## 4H-SiC (P63mc), La on Si's site, 4H polytype, quasi-cubic (k) Si site, neutral, 1 unpaired electron, averaged over directions
HSE06 (partly with r2SCAN force constants) + T-matrix and Boltzmann transport results
remark: the same calculation in r2SCAN missed its lab check; leaves out scattering by the defect's spin or reorientation; from a small supercell, whose images affect the defect strongly; the force constants are rough
lattice thermal conductivity at 300 K (1e17 defects/cm³): 464 W/(m K)
lattice thermal conductivity at 300 K (1e18 defects/cm³): 421 W/(m K)
lattice thermal conductivity at 300 K (1e19 defects/cm³): 298 W/(m K)
lattice thermal conductivity at 300 K (1e20 defects/cm³): 120 W/(m K)

## β-Ga2O3, bromine atom occupying an oxygen lattice site (Br(O)), threefold-coordinated O site with two octahedral Ga neighbors, charge state +1, free-carrier scattering neglected, directionally averaged
HSE06 (partly with r2SCAN force constants) + T-matrix and Boltzmann transport results
remark: the same calculation in r2SCAN missed its lab check on dopants that give free carriers; the defect's scattering is probably a little low
lattice thermal conductivity at 300 K (1e17 defects/cm³): 16.2 W/(m K)
lattice thermal conductivity at 300 K (1e18 defects/cm³): 16.2 W/(m K)
lattice thermal conductivity at 300 K (1e19 defects/cm³): 15.9 W/(m K)
lattice thermal conductivity at 300 K (1e20 defects/cm³): 13.6 W/(m K)
lattice thermal conductivity at 300 K (1e21 defects/cm³): 7.98 W/(m K)

## ZnInGaO4 (R3m), Ce on Ga's site, ordered model, charge +1, no free-carrier scattering, averaged over directions
PBEsol (partly with r2SCAN force constants) + T-matrix and Boltzmann transport results
remark: the same calculation in r2SCAN missed its lab check on dopants that give free carriers; the defect's scattering is probably a little low; the real, disordered material conducts heat much less well
lattice thermal conductivity at 300 K (1e17 defects/cm³): 22.7 W/(m K)
lattice thermal conductivity at 300 K (1e18 defects/cm³): 22.6 W/(m K)
lattice thermal conductivity at 300 K (1e19 defects/cm³): 21.9 W/(m K)
lattice thermal conductivity at 300 K (1e20 defects/cm³): 18.2 W/(m K)
lattice thermal conductivity at 300 K (1e21 defects/cm³): 10.9 W/(m K)